DFT results

With LDA, we obtain for Ru₃GaAl₂(0 1 0) surface in Cmmm (t_film = 19.0 Å) (remark: doubtful: it includes the strain energy of another functional's geometry) a surface energy of 2.70 J/m². Calculations on Hf₂Mo₃Ge₄(1 0 0) surface in P2₁/c (t_film = 12.8 Å) with r2SCAN+D3(BJ) yield a surface energy of 2.00 J/m². Calculations on In₄Sn₅(0 1 0) surface in C2/m (t_film = 7.2 Å) with PBEsol yield a surface energy of 0.42 J/m². Calculations on gamma-CsPbI₃(0 1 0) surface (t_film = 9.5 Å) with PBEsol yield a surface energy of 0.17 J/m². With MS-B86bl, we obtain for Ag₃BiTe₄(0 1 0) surface in Pmn2₁ (t_film = 15.5 Å) (remark: doubtful: it includes the strain energy of another functional's geometry) a surface energy of 0.13 J/m². Calculations on the (110) surface of CdCN2 in I-42d (10.3 Å film) with WC yield a surface energy of 0.30 J/m². With TM, we obtain for YInV₂O₈(1 0 0) surface in I-4m2 (t_film = 10.5 Å) (remark: doubtful: it includes the strain energy of another functional's geometry) a surface energy of 0.65 J/m². With r2SCAN, we obtain for AgSbSe₃(1 0 0) surface in C2/m (t_film = 13.6 Å) a surface energy of 0.27 J/m². With HSE06, we obtain for IrRh₄(1 1 0) surface in I4/m (t_film = 8.5 Å) (remark: doubtful: it includes the strain energy of another functional's geometry) a surface energy of 2.84 J/m². With PBEsol, we obtain for LiCN(1 1 0) surface in Pnma (t_film = 10.1 Å) a surface energy of 0.22 J/m². With LDA, we obtain for ScFeCo₂Sb₂(0 1 0) surface in Pmn2₁ (t_film = 8.2 Å) (remark: doubtful: it includes the strain energy of another functional's geometry) a surface energy of 1.93 J/m². Calculations on PtTe(10-10) surface in P6₃/mmc (t_film = 3.7 Å) with PET-OMat-S (machine-learned potential) yield a surface energy of 0.25 J/m². With sX-LDA, we obtain for IrPTe(0 1 0) surface in Pmn2₁ (t_film = 14.7 Å) (remark: doubtful: it includes the strain energy of another functional's geometry) a surface energy of 1.43 J/m². With MACE-MPA-0 (machine-learned potential), we obtain for GeO₂(0 1 0) surface in Pna2₁ (t_film = 10.8 Å) a surface energy of 1.31 J/m². With r2SCAN+rVV10, we obtain for CaCu₂GeS₄(1 0 0) surface in I-42m (t_film = 11.6 Å) a surface energy of 0.80 J/m². Calculations on Ti₂Si(1 0 0) surface in I4/mcm (t_film = 12.2 Å) with r2SCAN yield a surface energy of 2.86 J/m².